Computed values

the aqueous cleavage of the Si-O bond of Si(OSiH3)(OH)2-OH (a cluster model of SiO2) by HF with H3O⁺, 3 further explicit waters, etchant at 1 mol/L, its parts already together, associative path
functional: ωB97M-V/SMD//B3LYP-D4
remark: this method missed its lab check
electronic energy of the reactant complex relative to the isolated reactants: -41.8 kJ/mol